rhombohedral HoLiS2 [R-3m, #166], temperature: 300, carriers: holes, doping: 19 by AMSET in r2SCAN with spin-orbit coupling => μh (AMSET, 300 K) 17 cm2/V·s, Seebeck coefficient calculated with AMSET at 300 K and a hole concentration of 10¹⁹ cm⁻³ 348 uV/K, AMSET-calculated p-type power factor maximized over carrier concentration at 300 K 12.9 μW/(cm K²)
olivine-type beryllium aluminate, temperature: 300, bands: hse06, carriers: holes, doping: 19 by AMSET (r2SCAN's bands fitted to HSE06's, with spin-orbit coupling) => μh (AMSET, 300 K) 37 cm2/V·s, μh (AMSET, 300 K, second-best axis) 16 cm2/V·s, POP share of the total hole scattering rate at 300 K (pure crystal) 87 %, AMSET-calculated mobility at 300 K for a hole concentration of 10¹⁹ cm⁻³ 16 cm2/V·s, electrical conductivity σ computed with AMSET for 10¹⁹ cm⁻³ hole doping at 300 K 25 S/cm, Seebeck coefficient calculated with AMSET at 300 K and a hole concentration of 10¹⁹ cm⁻³ 380 uV/K
cubic SrH2 (strontium hydride) [Fm-3m, #225], temperature: 300, carriers: holes, doping: 19 by AMSET in r2SCAN with spin-orbit coupling => μh (AMSET, 300 K) 1144 cm2/V·s, Seebeck coefficient calculated with AMSET at 300 K and a hole concentration of 10¹⁹ cm⁻³ 180 uV/K, AMSET-calculated p-type power factor maximized over carrier concentration at 300 K 9.5 μW/(cm K²)
rhombohedral Li4N2Zn [R-3m, #166] by AMSET (r2SCAN's bands fitted to HSE06's, with spin-orbit coupling) => μh (AMSET, 300 K) 38 cm2/V·s, Seebeck coefficient calculated with AMSET at 300 K and a hole concentration of 10¹⁹ cm⁻³ 391 uV/K, electrical conductivity σ computed with AMSET for 10¹⁹ cm⁻³ hole doping at 300 K 30 S/cm, μh (AMSET, 300 K, second-best axis) 41 cm2/V·s, AMSET-calculated mobility at 300 K for a hole concentration of 10¹⁹ cm⁻³ 19 cm2/V·s, hole POP scattering rate at 300 K (undoped crystal) 27.5 per ps